Calculated properties

[r²SCAN+rVV10] MoVTi2Te5 (P-1, no. 2): volume = 23.9 Å³/atom
[HSE06] Zr2PtO6 (P4_2/mnm, no. 136): volume = 12.1 Å³/atom
[r²SCAN+rVV10] PdGeAs2 (P-3m1, no. 164): volume = 18.9 Å³/atom
[r²SCAN+rVV10] AgBSe2 (Pna2_1, no. 33): volume = 19.1 Å³/atom